We ran r2SCAN with HSE06's shift on amorphous Si0.59P0.25Al0.16O2.04 (remark: a learned potential made the glass) and found that its calculated E_g (Tauc) is 7.449 eV and its n (λ = 633 nm) is 1.475.